formula & system & theory & remark & result \\
\hline
thermal ALD of Mo on Mo(321) from Mo(C6H6)2, then H2 & doses: 10 Pa for 2 s then 100 Pa for 10 s, with 5 s purges & a mean-field microkinetic model on optB88-vdW//rev-vdW-DF2 (worse than guessing on published processes) & this model missed its lab check; every site acts as a step edge in the model; the precursor already loosens a ligand as it lands; the model has no sink for the precursor's carbon, so any that stays limits growth; saturation is unsure, as dense layers rebuild the surface; no growth of Mo, with solid C favoured; that may be false, as this functional puts deposition too far uphill & net Mo deposition per ALD cycle at 300 °C 0.00 atoms/nm²; net Mo deposition per ALD cycle at 400 °C 0.00 atoms/nm² \\
thermal MoSi2 ALD on Si-terminated hexagonal MoSi2(10-11) using a MoO2Cl2/SiH3Cl pulse sequence & doses: 10 Pa for 2 s then 100 Pa for 10 s, with 5 s purges & a mean-field microkinetic model on RPBE//rev-vdW-DF2 (worse than guessing on published processes) & this model missed its lab check; some by-products' volatility is assumed; saturation is unsure, as dense layers rebuild the surface; no growth of MoSi2, with solid SiO2 favoured; that may be false, as this functional puts deposition too far uphill; not yet steady & net Mo deposition per ALD cycle at 300 °C 0.00 atoms/nm²; net Si deposition per ALD cycle at 300 °C 0.010 atoms/nm² \\